compound & symmetry & system & functional & remark & result \\
\hline
lanthanum yttrium sulfide LaYS2 & R-3m & - & optB88-vdW & - & DOS within ~0.4 eV of E_F 0.514 states/eV per atom \\
manganese gallium germanide Mn2Ga2Ge & P-3m1 & (10-10) surface, 3.5 Å film & GGA-PBEsol & - & E_vac − E_F 4.4 eV \\
Mg-Ir-Cu compound Mg4IrCu3 & P4/mmm & neutral vacancy on the Mg sublattice, 32-atom cell, from the pure elements & r²SCAN & - & formation enthalpy 1.9 eV \\
rock salt CdS & Fm-3m & Sb replacing Cd, 25% Sb & DFT-LDA & doubtful & total magnetization of the cell 0.102 Bohr magnetons; max. atomic spin moment m_s 0.059 Bohr magnetons \\
francium potassium silver antimonide Fr3K2AgSb2 & R-3m & Sn replacing Sb, 1 in 8 & BEEF-vdW & - & total magnetization of the cell 1 Bohr magnetons; max. atomic spin moment m_s 0.219 Bohr magnetons \\
zirconium platinum germanide Zr2PtGe2 & C2/m & - & SOGGA & - & DOS within ~0.2 eV of E_F 0.472 states/eV per atom \\
tin selenide Sn3Se4 & C2/m & (110) surface, 11.5 Å film & HSE & - & theoretical direct band gap 0.283 eV \\
Sn6Ge3Si5 & Cm & Ga replacing Sn (site 3 of 6), 1 in 18 & r²SCAN & - & a 7.272 Å; cell parameter along the b axis 4.197 Å; c 24.38 Å; mean dopant–neighbour distance over the 4 closest atoms 2.594 Å; relative change in mean atomic volume -1.264 % \\
RuAl2 & Fddd & - & r²SCAN & - & atomic volume 14 Å3/atom \\
strontium silver gallium sulfide SrAg2GaS4 & I-42m & (100) surface, 6.7 Å film & HSE & - & DOS within ~0.2 eV of E_F 0.382 states/eV per atom \\
ZrHfSe2Te2 & P-3m1 & neutral vacancy on the Zr sublattice, 48-atom cell & optB88-vdW & doubtful: the cell, or its vacuum, may be too small for this result & DOS within ~0.4 eV of E_F 0.218 states/eV per atom \\
GdVO4 & I41/amd & Si substituting for O, 4.17% Si & DD-RSH-CAM & doubtful & theoretical widest band gap in the vicinity of the Fermi level 2.068 eV \\
Ag3SiTe4 & I-42m & As replacing Si, 1 in 5 & HSE & - & energy of substitution 0.5 eV \\
Ba-Ir-In compound BaIr4In6 & - & (001) slab, about 10 Å thick (on the ordered crystal's own axes) & mBEEF & - & theoretical band gap E_g 0.0 eV \\
PtMn & P4/mmm & Si substituting for Mn, 1 in 16 & r²SCAN & not the ground state & DOS within ~0.4 eV of E_F 0.280 states/eV per atom; spin polarization near the Fermi level -3.27 %; total magnetization of the cell 67.54 Bohr magnetons; max. atomic spin moment m_s 4.194 Bohr magnetons \\
potassium lead oxide K2PbO3 & Cmc21 & Bi replacing Pb, 1 in 6 & r²SCAN & - & total magnetization of the cell 1 Bohr magnetons; max. atomic spin moment m_s 0.198 Bohr magnetons \\
barium lead oxide BaPbO2 & Pmc21 & - & WC & doubtful: it includes the strain energy of another functional's geometry & formation energy from the elements -1.9 eV per atom \\
AlB4N5 & I-4 & Pb substituting for Al, 1 in 4 & DSH & - & theoretical widest band gap in the vicinity of the Fermi level 3.688 eV; theoretical ε(lowest unoccupied) − ε(highest occupied) 2.095 eV; total magnetization of the cell 1 Bohr magnetons; max. atomic spin moment m_s 0.193 Bohr magnetons \\
W-Ir-Pt-Al compound W3IrPtAl3 & P3 & - & HSE & - & DOS within ~0.4 eV of E_F 0.482 states/eV per atom \\
L12 Pt3Mn & Pm-3m & Ta replacing Mn, 1 in 8 & PBEsol+DMFT & - & maximum PM-phase persistent d-shell moment 3.936 Bohr magnetons; instantaneous d-shell moment (maximum over sites) 4.040 Bohr magnetons \\
TiRhCo4 & F-43m & neutral Co vacancy, 24-atom cell, from the pure elements & MACE-MPA-0 (machine-learned potential) & - & formation enthalpy 1.2 eV \\
barium iridium zinc oxide Ba2IrZnO6 & Fm-3m & S replacing O, 16.7% S & r²SCAN & not the ground state & theoretical widest band gap in the vicinity of the Fermi level 0.482 eV; theoretical ε(lowest unoccupied) − ε(highest occupied) 0.482 eV \\
tantalum iron boride TaFeB4 & P6/mmm & - & DFT-LDA & - & DOS within ~0.2 eV of E_F 0.399 states/eV per atom \\
TaZr5AsN5 & P1 & middle pair & HSE & doubtful: it includes the strain energy of another functional's geometry & pair interaction energy (negative = attractive) -1.232 eV \\